Computed values

Q: What does r2SCAN meta-GGA give for La4Cd2TlIn (space group R-3m)?
A: The La 5d PDOS at EF (states/eV/La atom) is 0.76, the La 4f PDOS at EF (states/eV/La atom) is 0.068, the Cd 4d PDOS at EF (states/eV/Cd atom) is 0.006, the Tl 6s PDOS at EF (states/eV/Tl atom) is 0.031, the Tl 6p PDOS at EF (states/eV/Tl atom) is 0.14 and the In 5s PDOS at EF (states/eV/In atom) is 0.035.

Q: What does r2SCAN+rVV10 give for V3InSb5 (space group P6/mmm)?
A: The V 3d PDOS at EF (states/eV/V atom) is 0.75, the In 5s PDOS at EF (states/eV/In atom) is 0.033, the In 5p PDOS at EF (states/eV/In atom) is 0.85, the Sb 5s PDOS at EF (states/eV/Sb atom) is 0.030 and the Sb 5p PDOS at EF (states/eV/Sb atom) is 0.27.